SiO2(101) (α-cristobalite, 4.9 single silanols/nm²), reaction O-Zr(MeCp)2(OMe)* + NH3 → O-Zr(MeCp)2(NH2)* + MeOH (co-reactant's ligand exchange; following O-H* + Zr(MeCp)2Me(OMe) → O-Zr(MeCp)2(OMe)* + CH4; the grafted Zr is bonded to one O of the surface), 1.63 nm² cell by transition-state theory on HSE06-D3(BJ)//r2SCAN+rVV10 (remark: r2SCAN+rVV10 missed its lab check on barriers; the products lie above the transition state) -> base-10 log of the elementary-step rate constant, in s⁻¹, from the adsorbed initial state at 300 °C 6.2, base-10 log of the elementary-step rate constant, in s⁻¹, from the adsorbed initial state at 400 °C 7.1